Computed values

bare Rh(111), surface Rh atom (bonded to 9 Rh, and to Cl and W of the adsorbate; 0.1 Å above the adsorbate-free surface's top heavy atom; one of 2 alike) beside the adsorbed product of the step WCl4* → WCl3* + Cl* (earlier: WCl5 dissociates at its bond to Cl), coverage 1.01 per nm² by r²SCAN+rVV10 (remark: the product may have lower forms) → shortest Rh-Rh bond distance 2.67 Å, longest Rh–Rh bond length 2.80 Å, d(Rh–Cl_ads) 2.46 Å, d(Rh–W_ads) 2.85 Å